{"compound": "BeZnGe2As4", "space_group": "I-42m, #121", "system": "Te(As) center, 1 in every 16 substituted", "method": "r2SCAN", "remark": "doubtful", "substitution energy [eV]": 0.7}